Calculated properties

LaAsO3 (space group #11), (10-1) slab / the study of adsorption in HSE06+D4 (starting from r2SCAN's structures) / OH adsorption energy (HSE06+D4) 1.27 eV
La6MoO12 (space group #148), (0001) slab / the study of adsorption in HSE06+D4 (starting from r2SCAN's structures) / OH adsorption energy (HSE06+D4) 1.11 eV
ScNbO4 (space group C2/m), (001) surface / the study of adsorption in HSE06+D4 (starting from r2SCAN's structures) / OH adsorption energy (HSE06+D4) 2.16 eV
LaAu2Al3 (space group #12), (11-3) slab / the study of adsorption in HSE06+D4 (starting from r2SCAN's structures) / OH adsorption energy (HSE06+D4) -1.62 eV / Cl adsorption energy (HSE06+D4) -2.12 eV / E_ads(Cl) − E_ads(OH) (HSE06+D4) -0.50 eV